crystal  symmetry  case  method  remark  result  measured
(112̄0) hexagonal SrAgCu surface  P6̄m2  13.4-Å-thick slab  HSE06 hybrid DFT  doubtful: it includes the strain energy of another functional's geometry  surface energy 0.70 J m-2  -
ScTaCr4  F-43m  Mo substituting for Ta, 25% Mo  TM  -  electronic DOS in a window of about ±0.4 eV centered on the Fermi energy 0.633 states/eV per atom  -
Cd2Zn5Te7  P1  -  HSEsol  -  calculated largest gap near E_F 1.794 eV; calculated ε(lowest unoccupied) − ε(highest occupied) 1.794 eV  -
(1 1 0) tetragonal FeIr₄Zn surface  P4/mmm  7.6-Å-thick slab  r2SCAN meta-GGA  not the ground state; doubtful  WF 5.12 eV  -
cubic Ti₂Cu₃NiAl₂  Pn3̄m  -  EAM (force field)  -  cell volume per atom 14.3 Å³ per atom  -
monoclinic CoCu₃Al₂  C2/m  -  DFT (PBEsol)  -  length of lattice vector a 4.572 Å; unit-cell edge length b 2.641 Å; unit-cell parameter c 12.33 Å; density 6.771 g/cm³; average nearest-neighbor distance ⟨d_NN⟩ 2.545 Å; mean bond length at the Co site for 12-fold coordination 2.577 Å  -
rhombohedral KCrSeTe  R3m  -  SevenNet-0 (machine-learned potential)  -  cell volume per atom 26.7 Å³ per atom  -
hexagonal gadolinium diboride  P6/mmm  -  DFT (PBEsol)  -  length of lattice vector a 3.266 Å; unit-cell parameter c 3.904 Å; density 8.236 g/cm³; average nearest-neighbor distance ⟨d_NN⟩ 2.162 Å; shortest interatomic contact 1.886 Å  a = 3.315, c = 3.936 Å (AlB2 type, high-pressure synthesis), density = 7.96 g/cm³ (AlB2 type, calculated from lattice constants)